r2SCAN predicts that Ag4MoWO8 (F-43m) (remark: doubtful: the cell and its end members may not have kept one structure) has a mixing energy relative to Ag2MoO4 and Ag2WO4 in the Fd-3m structure of -0.212 meV atom⁻¹.